First-principles data

| Compound | Symmetry | System | Functional | Remark | Result |
|---|---|---|---|---|---|
| AgBiF<sub>4</sub> (silver bismuth fluoride) | P4/mmm, No. 123 | (101) surface, 6.5 Å thick layer | DFT-PBEsol | - | specific surface energy 0.27 J/m² |
| MnCuGa intermetallic | P-62m, No. 189 | - | mBEEF | doubtful: it includes the strain energy of another functional's geometry | formation enthalpy -0.19 eV per atom |